| Crystal | Space group | Case | Method | Remark | Result |
|---|---|---|---|---|---|
| SnHf₂SiO₈ | C2/m | - | PET-OMat-S (machine-learned potential) | - | minimum optical phonon frequency ω_min at the Γ point (imaginary modes negative) 68.27 1/cm; orientation-averaged phonon thermal conductivity at 300 K 8.137 W m⁻¹ K⁻¹; average lattice thermal conductivity of the isotopically pure crystal at 300 K 8.196 W m⁻¹ K⁻¹ |
| Ca₃MgCu₂ | P4/mmm | - | PET-OMat-S (machine-learned potential) | - | minimum optical phonon frequency ω_min at the Γ point (imaginary modes negative) 67.42 1/cm |
| Cs₂MoF₅ | P4/mmm | +1.5% biaxial strain in the (001) plane | r²SCAN | not the ground state | minimum optical phonon frequency ω_min at the Γ point (imaginary modes negative) 42.12 1/cm |
| Pb4HgS3Se2 | R3m | - | PBEsol | - | minimum optical phonon frequency ω_min at the Γ point (imaginary modes negative) 30.68 1/cm |